Simulation summary

When Ni2PdHfSi4 (Pm) is calculated with PBEsol, the shortest center-to-vertex distance in the Pd coordination polyhedron is 2.475 angstrom and the d_max from Pd to its first coordination shell is 3.073 angstrom. Experimentally, unstrained CdSiP2 (chalcopyrite, I-42d) has a hole mass of 0.7 m_e. When CdSiP2 (I-42d) (+1.5% biaxial strain in the (001) plane, other dimensions held) is calculated with r2SCAN, the reciprocal of the direction-averaged inverse hole effective mass is 0.285 m_0, the strain-induced change in total energy is 5.335 meV per atom and the average of the two in-plane principal stresses (tension taken as positive) is 2.597 GPa. When CdCuAgSiTe4 (I-4) is calculated with mTASK, the reciprocal of the direction-averaged inverse hole effective mass is 0.285 m_0. We ran PET-OMat-S (machine-learned potential) on AlGaCuNi (F-43m) and found that its Hill-averaged shear modulus G_H is 35.26 GPa, its aggregate Young's modulus Y (VRH) is 97.31 GPa, its C11 is 146.2 GPa, its C12 is 129.6 GPa, its C44 is 82.11 GPa and its Poisson's ratio ν_H in the Hill approximation is 0.380. When Sn4Cd2Se5Te (P3m1) is calculated with r2SCAN, the formation energy per atom is -0.44 eV per atom. We ran PET-OMAD-S (machine-learned potential) on CdSn2PbS4 (P2/m) (remark: without LO-TO splitting) and found that its ω_max(Γ) is 232 cm⁻¹. When InCa2 (I4/mmm) is calculated with PBEsol, the average v_F is 5.330 10⁵ m/s. When PbCu8 (I4/mmm) is calculated with LDA, the calculated E_g is 0.00 eV. When Pd7Rh2 (Fmmm) is calculated with LDA (remark: doubtful: the smearing may have much effect on the result), the maximum site-projected spin moment is 0.000 Bohr magnetons. We ran SOGGA on PtCo4Si5 (P4/m) and found that its near-Fermi-level density of states (DOS, window half-width ≈ 0.2 eV) is 0.654 states/eV per atom, its near-E_F spin polarization is -13.51 % and its maximum site-projected spin moment is 0.302 Bohr magnetons. We ran PBEsol on LiCa2AgCl6 (R3) and found that its calculated minimum direct energy gap is 3.645 eV. We ran PET-OMat-S+D3(BJ) (machine-learned potential) on Bi2Sb2STe5 (R3m) (+2% uniaxial strain along [11-20]) and found that its V/N is 31.6 Å^3/atom. We ran HSE06 on Co2Cu5Ni5 (C2/m) (+1.5% biaxial strain in the (001) plane, other dimensions held) and found that its magnetization M is 0.67 Bohr magnetons per atom. We ran SevenNet-0 (machine-learned potential) on CuCsF4 (P4/mmm) and found that its bulk modulus is 45 GPa. We ran r2SCAN+rVV10 on ScLiK2Br6 (I4/m) and found that its onset of the high-absorption region (α ≥ 10/μm) is 3.765 eV, its reflectance at 589 nm is 10.61 %, its n(589 nm) is 1.966, its extinction coefficient k at 589 nm is 0.000, its n(193 nm) is 2.114 and its extinction coefficient k at 193 nm is 0.680. When NaRbFrSb (P-3m1) is calculated with HSE06, the V/N is 45.8 Å^3/atom.